First-principles data

| crystal | case | method | remark | solute binding energy at the most stable site relative to a substitutional site in bulk WSi$_2$, negative if bound [eV] |
|---|---|---|---|---|
| Cu substituting on the Si site at the (211) twin interface in C11b-type WSi$_2$ | solute concentration at the boundary of 1 atom/0.85 nm² | DFT (PBEsol) | not checked against measurements | -0.30 |